Crystal, Space group, Case, Theory, Result
ZrMo2O8, P-3m1, (0001) plane strained biaxially by +1.5%, PBE+D3(BJ), "E_strain 2.645 meV per atom; average in-plane normal stress (+ tensile, − compressive) 1.502 GPa"
ordered Sn0.5Ge0.5O2, Cmmm, under uniaxial strain of +1.5% in the [010] direction, rigid-ion Morse (force field), E_strain 3.307 meV per atom; applied uniaxial stress (σ > 0 for tension) 6.516 GPa
FePtNi6, P4/mmm, "(001)-plane biaxial strain: -4.5%, cell clamped out of plane", EAM (force field), "E_strain 64.52 meV per atom; average in-plane normal stress (+ tensile, − compressive) -22.74 GPa"
zinc-blende AlP, F-43m, "+1% biaxial strain in the (110) plane, other dimensions held", GGA-PBEsol, "E_strain 2.528 meV per atom; average in-plane normal stress (+ tensile, − compressive) 2.010 GPa"
LiFeP2O7, P21, "+3% biaxial strain in the (001) plane, other dimensions held", CHGNet 0.3.0 (machine-learned potential), "E_strain 8.032 meV per atom; average in-plane normal stress (+ tensile, − compressive) 3.425 GPa"
MgH4O2Cl2, C2/m, sheared by +3.38% between the [001] and [010] axes, GGA-PBE, E_strain 0.192 meV per atom; shear stress 0.140 GPa
ordered Ta0.25Nb0.75As0.25P0.75, Cm, "(001)-plane biaxial strain: +3%, cell clamped out of plane", CHGNet 0.3.0 (machine-learned potential), "E_strain 31.80 meV per atom; average in-plane normal stress (+ tensile, − compressive) 8.940 GPa"
In6PNAs4, Pmm2, "(001)-plane biaxial strain: +2.4%, cell clamped out of plane", PET-OMat-S (machine-learned potential), "E_strain 11.01 meV per atom; average in-plane normal stress (+ tensile, − compressive) 2.631 GPa"
La2ScAlO6, I4/m, "(100)-plane biaxial strain: +1.5%, cell clamped out of plane", PET-MAD-S 1.6 (machine-learned potential), "E_strain 6.976 meV per atom; average in-plane normal stress (+ tensile, − compressive) 6.015 GPa"
Na3As, Fm-3m, "uniaxial [110] strain of -1.5%, laterally clamped", SevenNet-0+D3(BJ) (machine-learned potential), E_strain 0.728 meV per atom; applied uniaxial stress (σ > 0 for tension) -0.745 GPa
ordered Cd0.8Zn0.2Te, Imm2, "(001)-plane biaxial strain: -3%, cell clamped out of plane", GGA-PBE, "E_strain 17.48 meV per atom; average in-plane normal stress (+ tensile, − compressive) -2.781 GPa"
Ta2O5, Cmmm, +0.75% biaxial strain in the (001) plane, PET-MAD-S 1.6 (machine-learned potential), "E_strain 2.513 meV per atom; average in-plane normal stress (+ tensile, − compressive) 3.893 GPa"